D019 GaFe₃, Cd on the Ga site, sublattice concentration 1/6 / GGA-PBEsol / unit-cell parameter a 5.139 Å / c-axis length 4.138 Å / ⟨d_NN⟩ (dopant site, 12-fold coordination) 2.627 Å / relative change in mean atomic volume 2.474 %
Mo₃TiCN₃ (P3m1), O on the C site, sublattice concentration 1/4 / GGA-PBE (remark: doubtful: it includes the strain energy of another functional's geometry) / energy of substitution -1.1 eV
GeSi₂N₄ (Cc), neutral Ge vacancy, supercell of 28 atoms / HSEsol / calculated largest E_g near the Fermi energy 2.311 eV / calculated energy of the lowest unoccupied state relative to the highest occupied state 1.219 eV / net magnetic moment of the simulation cell (spin only) 4 Bohr magnetons / largest on-site spin moment 0.558 Bohr magnetons
AlIn₃Se₄ (aluminum indium selenide) (P1) / r2SCAN+D3(BJ) / average bond length from Al to its 4 closest atoms 2.513 Å
CoNiSi₄ (cobalt nickel silicide) (R3̄m), neutral Ni vacancy, 24 atoms per supercell, pure elements as reference / GGA-PBEsol / E_f 2.8 eV
Mg₂STe (Cm) / GGA-PBE / unit-cell parameter a 15.81 Å / lattice parameter b 4.338 Å / c-axis length 7.456 Å / lattice parameter β (conventional cell) 118.1 °
dicobalt carbide (Co₂C) (Pnnm), (100) surface plane, thickness t = 6.5 Å / DFT-LDA / mean density of states in a window of roughly ±0.2 eV centred on E_F 1.071 states/eV per atom / electron spin polarization in an energy window around E_F -45.39 % / largest on-site spin moment 0.680 Bohr magnetons
galena (lead sulfide) (Fm3̄m), (001) surface plane, thickness t = 8.9 Å / vdW-DF-C09 / calculated min. direct gap 0.996 eV; vs experiment: bulk PbS (rocksalt, Fm-3m): smallest direct gap 0.41 eV (300 K, direct)
Fe3Ni2 (C2/m), neutral O interstitial, 30-atom cell, Ni-rich / GGA-PBE / E_f -0.5 eV
Mg₃Zn₂O₅ (magnesium zinc oxide) (C2/m), (100) surface plane, thickness t = 12.8 Å / SevenNet-l3i5 (machine-learned potential) / surface energy 2.2 J m⁻²
MgZnSe₂ (magnesium zinc selenide) (P6₃mc), (101̄0) surface plane, thickness t = 10.8 Å / HSE06@PBE / calculated min. direct gap 2.657 eV
GeSb₂SeTe₃, sheet / GGA-PBE (remark: doubtful) / electron affinity 5.2 eV
CuAuSn intermetallic (I4/mmm), (001) surface plane, thickness t = 19.2 Å / GGA-PBE (remark: doubtful: it includes the strain energy of another functional's geometry) / surface energy 0.7 J m⁻²
Sc₄InN₅ (scandium indium nitride) (C2/m), (100) surface plane, thickness t = 18.4 Å / r2SCAN+D3(BJ) / surface energy 3.8 J m⁻²
potassium chloride (KCl), (110) film, ~9 Å thick, outermost K replaced by Na / HSE06@PBE / ionisation energy 7.4 eV
NiCdZnSn intermetallic (P3m1), (112̄0) surface plane, thickness t = 8.4 Å / GGA-PBE (remark: doubtful: it includes the strain energy of another functional's geometry) / surface energy 0.7 J m⁻²
ZrPtGe₂ (zirconium platinum germanide) (Pmn2₁), (100) surface plane, thickness t = 8.2 Å / PW91 (remark: doubtful: it includes the strain energy of another functional's geometry) / surface energy 1.2 J m⁻²
Al₂In₂AsSb₃ (R3m), Pb on the In site (site 1 of 2), sublattice concentration 1/8 / vdW-DF-C09 / mean density of states in a window of roughly ±0.4 eV centred on E_F 0.112 states/eV per atom
SnZr₂SiO₈ (I4̄m2) / mBJ / calculated energy band gap 4.9 eV
WC-type tantalum carbide(112̄0), thickness t = 9.1 Å / RPBE (remark: doubtful: it includes the strain energy of another functional's geometry) / surface energy 2.6 J m⁻²; vs experiment: TaC (phase not stated): mean surface energy 1.29 J/m² (1373 K)
Sn₄S₅Se₃ (R3m) / GGA-PBE / m_e* 0.37 m_0
niobium indium carbide MAX phase (P6₃/mmc), neutral N interstitial, 32 atoms per supercell, pure elements as reference / optB88-vdW (remark: doubtful: it includes the strain energy of another functional's geometry) / E_f 0.9 eV
molybdenum mononitride (MoN) (P6₃/mmc), neutral H interstitial, Mo-rich limit, 32-atom supercell / PET-OMat-S (machine-learned potential) / E_f 1.8 eV
GeSb₂Se₂Te₂ (R3m), sheet, 2-layer-thick film / DFT-LDA (remark: doubtful) / E_vac − E_F 5.0 eV